HSE06 on r²SCAN geometries gives a Zn atom (neighbours O at 1.89, 1.90 and 1.95 Å; H at 1.74 Å; nearest metal Zn at 2.70 Å; 1.74 Å from the defect) at interstitial H (charge 0; as H on metal; nearest metals Zn at 1.7 Å, Zn at 1.9 Å, In at 2.1 Å, In at 2.7 Å and Zn at 3.1 Å) in amorphous In-Zn oxide (In:Zn = 1:3) (remark: a learned potential made the glass; the structure isn't a minimum in HSE06; this form is never the stable one in HSE06) a local s spin magnetization inside the PAW sphere of -0.007 electrons, an on-site p spin magnetisation within the PAW radius of 0.019 electrons and a l = 2 spin population in the atom's PAW augmentation sphere of 0.042 electrons.